compound, space group, system, theory, remark, result
V2CPb, P63/mmc, -, HISS, without LO-TO splitting, highest optical phonon frequency at Γ 693 cm⁻¹
Nb₂GaC MAX phase, P6₃/mmc, biaxially strained by -0.75% in the (0001) plane, PBEsol+DMFT, -, largest local d moment surviving at long times in the paramagnet 0.054 μB; instantaneous d-shell moment (maximum over sites) 1.693 μB; mass enhancement factor 1.084
phi-AgIn2, I4/mcm, -4.5% biaxial strain in the (110) plane, vdW-DF-cx, doubtful, strain energy 21.00 meV per atom
cubic Au3 Nb1 Te4, P4̄3m, -, TM, -, m_h* (harmonic average over directions) 0.290 m₀
orthorhombic C1 Ge5 Sn2, Cmm2, -, MS2, -, electronic density of states near the Fermi level (within about 0.4 eV) 0.157 states/eV per atom
cubic Ba4 O12 Pb1 Zr3, Im3̄m, +1.6% [111] uniaxial strain, AM05, -, "theoretical direct gap E_g,dir 2.395 eV"
monoclinic Ga2 Se5, C2/m, -, r²SCAN+D3(BJ), -, cell volume per atom 24.9 A^3/atom
monoclinic ordered Sn₀.₇₅Ge₀.₂₅O, Pm, -, HSE06 hybrid DFT, -, "theoretical direct gap E_g,dir 2.690 eV"